DFT results

With r2SCAN+rVV10 with HSE06 band edges, we obtain for trigonal Rb2PtC2(10-10) deposited on orthorhombic tantalum(V) nitride (110) a VBO (Rb2PtC2 relative to Ta3N5) of 1.29 eV and a CBO (Rb2PtC2 relative to Ta3N5) of 0.546 eV.
With r2SCAN+rVV10 with HSE06 band edges, we obtain for R-3m Sr3V2O8(0001) on P-3m1 CaMg2N2(0001) a VBO (Sr3V2O8 relative to CaMg2N2) of -3.60 eV and a CBO (Sr3V2O8 relative to CaMg2N2) of -1.67 eV.
Calculations on tetragonal magnesium fluoride (100) deposited on rhombohedral bismuth telluride (0001) with r2SCAN+rVV10 with HSE06 band edges yield a VBO (MgF2 relative to Bi2Te3) of -6.06 eV and a CBO (MgF2 relative to Bi2Te3) of 3.31 eV.
Calculations on orthorhombic thallium fluoride (100) deposited on rock-salt neodymium nitride (100) with r2SCAN+rVV10 with HSE06 band edges (remark: 4f levels left out) yield a VBO (TlF relative to NdN) of -2.34 eV and a CBO (TlF relative to NdN) of 0.661 eV.
With r2SCAN+rVV10 with HSE06 band edges, we obtain for orthorhombic lanthanum ferrite (100) deposited on cubic silicon(110) a VBO (LaFeO3 relative to Si) of -2.43 eV and a CBO (LaFeO3 relative to Si) of 0.115 eV.
With r2SCAN+rVV10 with HSE06 band edges, we obtain for orthorhombic barium magnesium fluoride (010) deposited on tetragonal copper indium sulfide (101) a VBO (BaMgF4 relative to CuInS2) of -4.62 eV and a CBO (BaMgF4 relative to CuInS2) of 3.66 eV.
With r2SCAN+rVV10 with HSE06 band edges, we obtain for orthorhombic Bi2GeO5(110) deposited on chalcopyrite magnesium germanium arsenide (110) a VBO (Bi2GeO5 relative to MgGeAs2) of -2.65 eV and a CBO (Bi2GeO5 relative to MgGeAs2) of -0.634 eV.
Calculations on Fm-3m HfO2(110) on Fd-3m Gd2Sn2O7(110) with r2SCAN+rVV10 with HSE06 band edges (remark: 4f levels left out) yield a VBO (HfO2 relative to Gd2Sn2O7) of 0.664 eV and a CBO (HfO2 relative to Gd2Sn2O7) of 1.54 eV.
Calculations on cubic strontium oxide (100) deposited on cuprite cuprous oxide (110) with r2SCAN+rVV10 with HSE06 band edges yield a VBO (SrO relative to Cu2O) of -1.19 eV and a CBO (SrO relative to Cu2O) of 1.64 eV.
With r2SCAN+rVV10 with HSE06 band edges, we obtain for cubic strontium manganite (100) deposited on cubic silicon(100) a VBO (SrMnO3 relative to Si) of -1.48 eV and a CBO (SrMnO3 relative to Si) of -0.645 eV.
With r2SCAN+rVV10 with HSE06 band edges, we obtain for tetragonal scandium vanadate (101) deposited on rhombohedral IGZO(11-20) a VBO (ScVO4 relative to InGaZnO4) of -1.07 eV and a CBO (ScVO4 relative to InGaZnO4) of 0.0789 eV.
Calculations on cubic zinc selenide (110) deposited on cubic osmium monosilicide (110) with r2SCAN+rVV10 with HSE06 band edges yield a VBO (ZnSe relative to OsSi) of -1.23 eV and a CBO (ZnSe relative to OsSi) of 0.322 eV.